Crystal  Symmetry  Case  Functional  Formation energy [eV]
ordered Zr0.25Ti0.75Si2  C222, no. 21  neutral silicon-site vacancy (V_Si) (site 1 of 3), relative to the pure elements, supercell of 24 atoms  DFT-PBE  2.49